First-principles data

r²SCAN run on amorphous InGaZnO4, O atom (bonded to 2 In and 1 Zn at 1.88 to 2.09 Å), defect-free, quenched sample 2 (remark: such values missed their lab check; a learned potential made the glass) finished: nuclear quadrupole coupling constant C_Q of ¹⁷O = 5.32 MHz, electric-field-gradient (EFG) asymmetry η = 0.37